{"formula": "TaRhGa", "sg": "P63/mmc", "case": "(10-10) surface plane", "xc": "r2SCAN", "surface energy per unit area [J/m²]": 2.2}
{"formula": "ordered AgCd2Ga0.875Al0.125S4", "sg": "Cm", "case": "(010) surface plane", "xc": "r2SCAN", "surface energy per unit area [J/m²]": 0.5}
{"formula": "Sr2PdAl3", "sg": "Cm", "case": "(20-1) surface plane", "xc": "r2SCAN", "surface energy per unit area [J/m²]": 0.6}
{"formula": "C6H18B10O2", "sg": "P-1", "case": "(100) surface plane", "xc": "r2SCAN+rVV10", "surface energy per unit area [J/m²]": 0.1}